{"compound": "Zn2AlNO2", "space_group": "No. 36", "method": "WC", "remark": "doubtful: it includes the strain energy of another functional's geometry", "formation energy per atom [eV per atom]": -1.52}
{"compound": "Zn4P", "space_group": "No. 221", "method": "hybrid DFT (HSE06)", "remark": "doubtful: it includes the strain energy of another functional's geometry", "formation energy per atom [eV per atom]": 0.43}
{"compound": "Lu2Si2Se7", "space_group": "No. 12", "method": "DFT (r2SCAN)", "formation energy per atom [eV per atom]": -1.01}
{"compound": "V3CoGaTe8", "space_group": "No. 160", "method": "DFT-PBEsol", "formation energy per atom [eV per atom]": -0.28}
{"compound": "RuRh2Al3", "space_group": "No. 164", "method": "SevenNet-l3i5 (machine-learned potential)", "formation energy per atom [eV per atom]": -1.01}
{"compound": "ordered Ba0.5Sr0.5ScF5", "space_group": "No. 5", "method": "hybrid DFT (HSE06)", "formation energy per atom [eV per atom]": -4.14}
{"compound": "Ru2CoNiAl4", "space_group": "P4mm", "method": "DFT (r2SCAN)", "formation energy per atom [eV per atom]": -0.67}
{"compound": "MoW2C", "space_group": "Cmcm", "method": "DFT (LDA)", "remark": "doubtful: it includes the strain energy of another functional's geometry", "formation energy per atom [eV per atom]": 0.11}
{"compound": "ordered Al0.4Ga0.6As", "space_group": "No. 44", "method": "DFT (r2SCAN)", "formation energy per atom [eV per atom]": -0.53}
{"compound": "Li2HgGeS3Se", "space_group": "No. 1", "system": "ordered, space group P1, 50% unlike pairs", "method": "SevenNet-0 (machine-learned potential)", "formation energy per atom [eV per atom]": -0.70}
{"compound": "Sb2RuFeO6", "space_group": "Cm", "method": "DFT (r2SCAN)", "formation energy per atom [eV per atom]": -1.24}
{"compound": "Ti3TaMn4", "space_group": "No. 69", "method": "hybrid DFT (HSE06)", "remark": "doubtful: it includes the strain energy of another functional's geometry", "formation energy per atom [eV per atom]": 0.54}
{"compound": "TaIr", "space_group": "No. 51", "method": "hybrid DFT (HSE06)", "formation energy per atom [eV per atom]": -0.71}
{"compound": "Y4IrTe3", "space_group": "No. 65", "method": "DFT-PBEsol", "formation energy per atom [eV per atom]": -1.22}
{"compound": "Ca2YO3", "space_group": "P-3m1", "method": "MACE-MPA-0 (machine-learned potential)", "formation energy per atom [eV per atom]": -3.02}
{"compound": "Au2ZnGeS2Se2", "space_group": "No. 42", "method": "hybrid DFT (HSE06)", "remark": "doubtful: it includes the strain energy of another functional's geometry", "formation energy per atom [eV per atom]": -0.26}